{"compound": "silicon-I", "system": "tellurium on a lattice site, charge +1, spin 1/2, about Td symmetry, nucleus: Si with 4 Si at 2.36 Å, 5.91 Å from the atom with the most spin, mean of 12 alike", "method": "r²SCAN on HSE06 geometries", "remark": "probably depends on the cell's size; sensitive to the k-mesh", "site spin magnetisation (Voronoi-cell integration) [electrons]": 0.003}